DFT results

We ran HSE06@PBE on Mg2SiO4 (Fd-3m, cubic) and found that its computed electronic band gap is 6.95 eV. In the lab, Mg2SiO4 (forsterite, Pnma) shows a band gap of 8.8 eV.

We ran HSE06@PBE on a two-dimensional structure of SnPb3Te2Se2 and found that its computed electronic band gap is 1.13 eV.